Formula; Symmetry; Case; Method; Remark; Result
bare non-crystalline Al₂O₃; -; "surface Al atom (bonded to 3 O, and to C of the adsorbate; 0.2 Å below the adsorbate-free surface's top heavy atom) beside reacted AlMe2Cl (split into C2H6Al (on Al and O) and Cl (on Al)), θ = 0.90 nm⁻²"; r²SCAN on r²SCAN+rVV10 geometries; "one small patch, and a learned potential made the glass; other products may be lower"; "Al Bader charge (ground state) 2.46 e; net Bader charge of the core-ionized aluminum atom, core-hole charge included 2.83 e"
metal-insulator-metal stack (amorphous Al₂O₃, TiN(001) electrodes); -; "Al atom (bonded to 4 O at 1.81 to 1.99 Å and 1 N at 1.93 Å; 2.0 Å into the amorphous Al2O3 from the electrode's outer plane) in a stack"; r2SCAN; "one small model of the interface; the stack has a lower, rebuilt form"; "Al Bader charge (ground state) 2.58 e; on-site electron population difference, core-hole state minus ground state, in bands within ~1 eV of EF 0.04"
aluminum in place of an ruthenium atom in amorphous Ru₃₇Ta₃₇N₂₆; -; mean of the per-site values; r2SCAN; a learned potential made the glass; "q_Bader(Al) 1.46 e; VB(Al) 8.1 Å3; magnetic moment of Al 0.0 μ_B; nearest-neighbour distance from Al 2.52 Å"
MIM structure with a monoclinic HfO₂(010) dielectric, TiN(001) electrodes and 7.5 × 10¹⁴ cm⁻² of excess O; -; "added Al atom (bonded to 5 O at 1.82 to 1.87 Å; 3.4 Å into the monoclinic HfO2(010) from the electrode's outer plane) at Al on Hf's site (3.4 Å into the monoclinic HfO2(010) from the electrode's outer plane) in a stack"; r2SCAN; one small model of the interface; "Al Bader charge (ground state) 2.59 e; on-site electron population difference, core-hole state minus ground state, in bands within ~1 eV of EF 0.00"
wurtzite aluminum nitride; #186; Pt-on-Al substitution (Pt_Al), in the q = -3 charge state; r2SCAN; -; "mean Bader charge on 2 Al atoms at 3.1 Å from the defect centre 2.40 e; mean Bader charge on 2 N atoms at 3.2 Å from the defect centre -2.40 e; Bader partial charge q on one aluminum atom lying 3.3 Å from the defect center 2.40 e; Bader partial charge q on one aluminum atom lying 3.5 Å from the defect center 2.40 e"
zinc-blende aluminum arsenide; #216; C-on-As substitution (C_As), charge -1, atom: Al with 1 C at 2.01 Å and 3 As at 2.53 Å, 2.0 Å from the defect; r2SCAN; -; "net Bader charge on Al in the ground state 2.06 e; shift in the QTAIM atomic charge of Al from its value in the defect-free crystal 0.07 e"
bare RuAl(110); -; "surface Al atom (bonded to 6 Ru and 3 Al, and to F of the adsorbate; level with the adsorbate-free surface's top heavy atom) beside reacted MoF6 (split into F5Mo (on Al and Ru) and F (on Al and Ru)), coverage 1.00 per nm²"; r²SCAN on r²SCAN+rVV10 geometries; other products may be lower; "Al Bader charge (ground state) 2.02 e; net Bader charge of the core-ionized aluminum atom, core-hole charge included 0.86 e"
pristine NiAl (110) facet; -; "surface Al atom (bonded to 6 Ni and 2 Al, and to Ga of the adsorbate; 0.2 Å above the adsorbate-free surface's top heavy atom) beside intact adsorbed GaEt3, θ = 1.08 nm⁻²"; r²SCAN on r²SCAN+rVV10 geometries; at best metastable, as a reacted form is lower; "Al Bader charge (ground state) 1.71 e; net Bader charge of the core-ionized aluminum atom, core-hole charge included 0.18 e"
amorphous Al₂O₃ sandwiched between two Pt(111) electrodes; -; "Al atom (bonded to 3 O at 1.74 to 1.78 Å and 1 Pt at 2.45 Å; 2.1 Å into the amorphous Al2O3 from the electrode's outer plane) in a stack"; r2SCAN; one small model of the interface; "Al Bader charge (ground state) 2.51 e; on-site electron population difference, core-hole state minus ground state, in bands within ~1 eV of EF 0.02"
cubic tantalum (Ta); #229; Al on a lattice site (Al_Ta); r2SCAN; -; "Al Bader charge -0.09 e; local magnetic moment on Al 0.0 μ_B; Ω_rel -1.9 Å3; minimum Al-Ta distance 2.89 Å"
aluminum in place of an palladium atom in amorphous Pd₈₀Si₂₀; -; mean of the per-site values; r2SCAN; a learned potential made the glass; "q_Bader(Al) 1.97 e; VB(Al) 6.1 Å3; magnetic moment of Al 0.0 μ_B; nearest-neighbour distance from Al 2.51 Å"
hydroxylated α-cristobalite SiO₂(101) (single silanols, 4.9 OH/nm²); -; "Al atom (in C4H10Al; bonded to 2 C, and to 2 O of the surface) of the adsorbed product of the step O-H* + AlEt3 → O-AlEt2* + C2H6, θ = 0.61 nm⁻²"; r²SCAN on r²SCAN+rVV10 geometries; the product may have lower forms; "Al Bader charge (ground state) 2.36 e; net Bader charge of the core-ionized aluminum atom, core-hole charge included 2.53 e; Bader electrons gained by the adsorbate upon core-hole creation (overestimates the charge transfer) 0.22"
single Al adatom on free-standing pristine graphene; -; at its final position after adsorption; r²SCAN+rVV10; -; "q_Bader(Al) 0.84 e; minimum Al–C distance 2.53 Å"
Mo(110) (clean surface); -; Al atom (bonded to 3 C, and to 3 Mo of the surface) of intact adsorbed AlEt3, θ = 0.89 nm⁻²; r²SCAN on r²SCAN+rVV10 geometries; at best metastable, as a reacted form is lower; "Al Bader charge (ground state) 2.12 e; net Bader charge of the core-ionized aluminum atom, core-hole charge included 1.45 e; Bader electrons gained by the adsorbate upon core-hole creation (overestimates the charge transfer) 1.27"
Al(111) (clean surface); -; "surface Al atom (bonded to 9 Al, and to Cl of the adsorbate; 0.2 Å above the adsorbate-free surface's top heavy atom) beside reacted SiH2Cl2 (split into ClH2Si (on Al) and Cl (on Al)), θ = 0.91 nm⁻²"; r²SCAN on r²SCAN+rVV10 geometries; other products may be lower; "Al Bader charge (ground state) 0.39 e; net Bader charge of the core-ionized aluminum atom, core-hole charge included -0.87 e"
amorphous Al₂O₃ sandwiched between two Ru(0001) electrodes; -; "Al atom (bonded to 5 O at 1.80 to 1.91 Å; 3.9 Å into the amorphous Al2O3 from the electrode's outer plane) in a stack"; r2SCAN; "one small model of the interface; the stack has a lower, rebuilt form"; "Al Bader charge (ground state) 2.59 e; on-site electron population difference, core-hole state minus ground state, in bands within ~1 eV of EF 0.00"
β-silicon nitride; -; Al–O defect pair (Al_Si–Oᵢ), charge -1, atom: Al with 4 N at 1.84 to 1.95 Å and 1 O at 1.88 Å, part of the defect; r2SCAN; -; net Bader charge on Al in the ground state 2.45 e
hexagonal ruthenium (Ru); #194; (0001) cleavage through a layer of substitutional Al on Ru sites, 1 Al per 4 primitive in-plane unit cells (planar density 3.95 × 10¹⁴ cm⁻²), electrically neutral cell, fracture plane between layers 2.13 Å apart, Al inside the crystal before fracture; r2SCAN; -; "Al Bader charge 2.05 e; minimum Al-Ru distance 2.67 Å; out-of-plane expansion at the sheet -0.02 Å"
pristine p(2×2)-reconstructed Si(100) with buckled dimers; -; Al atom (bonded to 3 Cl, and to Si of the surface) of intact adsorbed AlCl3, θ = 0.85 nm⁻²; r²SCAN on r²SCAN+rVV10 geometries; -; "Al Bader charge (ground state) 2.20 e; net Bader charge of the core-ionized aluminum atom, core-hole charge included 1.50 e; Bader electrons gained by the adsorbate upon core-hole creation (overestimates the charge transfer) 1.21"
Al adatom on freestanding h-BN monolayer with a B vacancy, biaxially stretched by 6%; -; at its final position after adsorption; r²SCAN+rVV10; -; "q_Bader(Al) 2.47 e; m_Hirshfeld(Al) 0.00 μ_B; M_tot 0 μ_B; minimum Al–N distance 1.78 Å"
trigonal ditantalum nitride (Ta₂N); #162; vacancy-mediated Al diffusion, occupying the Ta lattice site, associated with a missing Ta atom; r2SCAN; -; "QTAIM charge of Al in the ground-state configuration 1.29 e; magnetic moment of Al in the lowest-energy state 0.0 μ_B; relaxation volume in the lowest-energy state -6.1 Å3; shortest Al–N interatomic distance in the most stable configuration 2.18 Å"
trigonal diniobium nitride (Nb₂N); #162; vacancy-mediated Al diffusion, occupying the Nb lattice site, associated with a missing Nb atom; r2SCAN; -; "QTAIM charge of Al in the ground-state configuration 1.18 e; magnetic moment of Al in the lowest-energy state 0.0 μ_B; relaxation volume in the lowest-energy state -6.4 Å3; shortest Al–N interatomic distance in the most stable configuration 2.16 Å"
cubic tungsten (W); #229; Al substituting for W at the (112) coherent twin boundary; r2SCAN; -; "aluminum Bader net charge at the nearest site to the fault plane 1.61 e; dNN(Al), site closest to fault plane 2.768 Å; Q_Bader(Al), far from the fault 1.58 e; shortest interatomic distance to Al at a site far from the fault 2.769 Å; V_rel (far from the fault) -1.4 Å3"
cubic gallium phosphide (GaP); #216; Al_Ga at the (110) APB, after a lateral shift from the ideal structure, charge state 0; r²SCAN (VASP); -; "aluminum Bader net charge at the nearest site to the fault plane 2.0 e; distance from Al on the site closest to the fault plane to its nearest P neighbor 2.349 Å; Al off-site displacement (site nearest the fault plane) 0.07 Å; Q_Bader(Al), far from the fault 2.1 e; shortest Al–P bond length far from the fault 2.356 Å; off-center displacement of Al far from the fault 0.00 Å"
excess Al atom dissolved in P-doped SiO2 glass with P:Si of 1:8; -; q = 0, average of the lowest-energy sites of the cells; r2SCAN; "the glass is a bond-switching model; charge or spin leaves the guest in some cells"; "q_Bader(Al) 2.59 e; M_tot 1 μ_B"
interstitial Al in amorphous AlN; -; q = +3, average of the lowest-energy sites of the cells; r2SCAN; a learned potential made the glass; "q_Bader(Al) 2.49 e; M_tot 0 μ_B"
rhombohedral perovskite lanthanum aluminate; -; vacancy–H defect pair (V_La–Hᵢ), charge -2, atom: Al with 6 O at 1.87 to 1.94 Å, 3.2 Å from the defect; r2SCAN; -; "net Bader charge on Al in the ground state 2.52 e; shift in the QTAIM atomic charge of Al from its value in the defect-free crystal 0.00 e"